Simulation summary

r2SCAN gives the (100) facet of NbVN<sub>2</sub> (Imm2) (film thickness 7.1 Å) a work function φ of 4.04 eV.
vdW-DF-cx gives the (10-10) surface of Ca3Pt2In3 (P-62m) (6.4 Å film) a work function φ of 3.08 eV.
r2SCAN predicts that the (010) surface of Mo2Si3Ge (Amm2) (4.6 Å film) has a work function φ of 4.25 eV.
HSE06 gives the (001) facet of CaPtGa<sub>2</sub> (Cmcm) (film thickness 6.9 Å) a work function φ of 3.86 eV.
r2SCAN gives the (001) surface of RuAsTe (P21/c) (5.9 Å film) (remark: doubtful) a work function φ of 4.92 eV.
HISS predicts that the (100) facet of Ru<sub>3</sub>RhAl<sub>4</sub> (I4/mmm) (film thickness 4.2 Å) has a work function φ of 4.74 eV.
PBEsol predicts that the (110) facet of MoMnFeAl (F-43m) (film thickness 4.1 Å) has a work function φ of 4.87 eV.
r2SCAN gives the (110) surface of TiCu2Ga (Fm-3m) (8.4 Å film) a work function φ of 4.70 eV.
r2SCAN predicts that the (100) surface of Fe8Co2Si (C2/m) (6.9 Å film) has a work function φ of 4.39 eV.
HSE06 gives the (10-10) facet of Sr<sub>2</sub>Mg<sub>6</sub>Zn<sub>3</sub> (P-62m) (film thickness 22.1 Å) a work function φ of 3.20 eV.
r2SCAN+SOC gives the (110) surface of YScCu2 (P4/mmm) (9.4 Å film) a work function φ of 3.33 eV.
r2SCAN+SOC predicts that the (10-11) facet of Mg<sub>6</sub>PtAg<sub>2</sub> (P-3m1) (film thickness 3.7 Å) has a work function φ of 3.25 eV.
PBEsol predicts that the (110) facet of TiIrZnGa (F-43m) (film thickness 12.9 Å) has a work function φ of 4.55 eV.
r2SCAN predicts that the (10-10) facet of InGaO<sub>2</sub> (R-3m) (film thickness 5.2 Å) has a work function φ of 5.61 eV.
PBEsol gives the (010) facet of La<sub>6</sub>Ru<sub>2</sub>Zn (C2/m) (film thickness 10.5 Å) a work function φ of 3.03 eV.
r2SCAN+SOC predicts that a substitutional nitrogen impurity at the sulfur site (site 2 of 3) in a sheet of Sn<sub>2</sub>S<sub>3</sub>Te (1 in every 18 substituted) (remark: doubtful) has a work function φ of 5.78 eV.
PBEsol gives the (100) facet of SrRuGe<sub>3</sub> (I4mm) (film thickness 8.9 Å) a work function φ of 3.81 eV.
PBEsol predicts that a (110)-cut slab of Ta<sub>3</sub>W (t ≈ 9 Å, outermost W atoms replaced with V) has a work function φ of 4.77 eV.
LDA gives the (11-20) surface of Ti4CuGaN2 (P-6m2) (4.4 Å film) a work function φ of 3.61 eV.
r2SCAN gives the (100) facet of BaGa<sub>3</sub>Al (I4mm) (film thickness 11.4 Å) a work function φ of 3.51 eV.
MS-B86bl predicts that the (100) surface of YFe4Si2 (P42/mnm) (3.5 Å film) has a work function φ of 4.31 eV.
HSE06 gives the (010) facet of MgLa<sub>3</sub>Pt<sub>2</sub>AuIn<sub>2</sub> (Amm2) (film thickness 13.2 Å) a work function φ of 2.71 eV.
HISS gives the (010) facet of Ca<sub>3</sub>Zn<sub>2</sub>Ge<sub>4</sub> (C2/m) (film thickness 6.3 Å) a work function φ of 3.82 eV.
HISS gives the (010) facet of InAuAs<sub>2</sub> (C2/m) (film thickness 7.4 Å) (remark: doubtful) a work function φ of 4.69 eV.
r2SCAN predicts that a (0001) film of Mn3Fe (about 12 Å thick ({0001} on the underlying hexagonal axes)) has a work function φ of 5.03 eV.
r2SCAN predicts that the (110) facet of Y<sub>4</sub>AuAl<sub>3</sub> (P4/mmm) (film thickness 10.1 Å) has a work function φ of 3.42 eV.
PBEsol predicts that the (100) facet of CaIrNiP<sub>2</sub> (I-4m2) (film thickness 9.9 Å) has a work function φ of 4.04 eV.
PBEsol predicts that the (100) facet of YB (Cmcm) (film thickness 5.3 Å) has a work function φ of 3.67 eV.
r2SCAN predicts that the (10-10) surface of LiInSe2 (R-3m) (9.0 Å film) has a work function φ of 5.52 eV.
PBEsol predicts that the (110) facet of Rb<sub>2</sub>LaOsO<sub>6</sub> (Fm-3m) (film thickness 6.0 Å) has a work function φ of 3.37 eV.
HSE06 predicts that the (11-20) facet of Hf<sub>4</sub>GaGeC<sub>2</sub> (P-6m2) (film thickness 4.9 Å) has a work function φ of 3.38 eV.
PBEsol gives the (001) facet of Zr<sub>3</sub>NbN<sub>3</sub> (Cmcm) (film thickness 11.5 Å) a work function φ of 3.00 eV.